{"formula": "PdSeS", "sg": "P21/c", "case": "(001) surface, 8.4 Å film", "xc": "GGA-PBEsol", "mean nearest-neighbor separation [Å]": 2.267, "vertical distance between the film's topmost and bottommost nuclei [Å]": 6.285, "smallest interatomic separation [Å]": 2.033}
{"formula": "rhombohedral Sr₂N (distrontium nitride)", "sg": "#166", "case": "(11-20) facet, 5.7 Å film", "xc": "GGA-PBEsol", "mean nearest-neighbor separation [Å]": 2.366, "vertical distance between the film's topmost and bottommost nuclei [Å]": 3.797, "smallest interatomic separation [Å]": 2.308}
{"formula": "cubic potassium sodium selenide KNaSe", "sg": "#216", "case": "(110) facet, 10.3 Å film", "xc": "GGA-PBEsol", "mean nearest-neighbor separation [Å]": 2.972, "vertical distance between the film's topmost and bottommost nuclei [Å]": 8.763, "smallest interatomic separation [Å]": 2.836}
{"formula": "ThCr2Si2-type LaCo2P2", "sg": "I4/mmm", "case": "(101) surface, 7.1 Å film", "xc": "GGA-PBEsol", "mean nearest-neighbor separation [Å]": 2.308, "vertical distance between the film's topmost and bottommost nuclei [Å]": 5.956, "smallest interatomic separation [Å]": 2.110}
{"formula": "orthorhombic indium aluminum nitride In₂AlN₃", "sg": "#44", "case": "(010) facet, 15.2 Å film", "xc": "GGA-PBEsol", "mean nearest-neighbor separation [Å]": 1.972, "vertical distance between the film's topmost and bottommost nuclei [Å]": 13.37, "smallest interatomic separation [Å]": 1.876}
{"formula": "L10 NiCu", "sg": "#123", "case": "(101) facet, 8.0 Å film", "xc": "DFT-LDA", "mean nearest-neighbor separation [Å]": 2.408, "vertical distance between the film's topmost and bottommost nuclei [Å]": 6.041, "smallest interatomic separation [Å]": 2.377}
{"formula": "monoclinic magnesium zinc oxide Mg₃ZnO₄", "sg": "#12", "case": "(010) facet, 6.0 Å film", "xc": "GGA-PBE", "mean nearest-neighbor separation [Å]": 2.005, "vertical distance between the film's topmost and bottommost nuclei [Å]": 4.575, "smallest interatomic separation [Å]": 1.984}
{"formula": "triclinic MnSb₂F₁₂", "sg": "#2", "case": "sheet, 2 layers", "xc": "r2SCAN+rVV10", "mean nearest-neighbor separation [Å]": 1.909, "vertical distance between the top and bottom atoms [Å]": 15.55, "average spacing between adjacent layers [Å]": 8.160}
{"formula": "AuAg₃ intermetallic", "case": "(0001) film, about 9 Å thick, with Pt for the outermost Ag", "xc": "GGA-PBEsol", "mean nearest-neighbor separation [Å]": 2.813, "vertical distance between the top and bottom atoms [Å]": 7.085, "nearest-neighbour distance from a substitution site to the rest of the slab [Å]": 2.806}
{"formula": "cubic CoFe intermetallic", "sg": "#221", "case": "(110) facet, 11.6 Å film", "xc": "GGA-PBEsol", "remark": "doubtful: the cells may differ in a second way, such as a distortion that only some of them made, so their differences needn't come from the stated change", "mean nearest-neighbor separation [Å]": 2.374, "vertical distance between the film's topmost and bottommost nuclei [Å]": 10.37, "smallest interatomic separation [Å]": 2.315}
{"formula": "antifluorite Mg2Ge", "sg": "Fm-3m", "case": "(111) surface, 14.7 Å film", "xc": "r²SCAN", "mean nearest-neighbor separation [Å]": 2.725, "vertical distance between the film's topmost and bottommost nuclei [Å]": 12.49, "smallest interatomic separation [Å]": 2.679}
{"formula": "monoclinic VCr₂Se₂Te₄", "sg": "#12", "case": "sheet, 2 layers", "xc": "rVV10", "mean nearest-neighbor separation [Å]": 2.596, "vertical distance between the top and bottom atoms [Å]": 9.991, "average spacing between adjacent layers [Å]": 6.404}